Calculated properties

formula & space group & system & functional & remark & energy of formation [eV] \\
\hline
Y8Te & #189 & neutral yttrium monovacancy (13-fold site), 27-atom supercell, Y-rich conditions & r2SCAN+D3(BJ)-ATM+SOC & doubtful: it includes the strain energy of another functional's geometry & 2.36 \\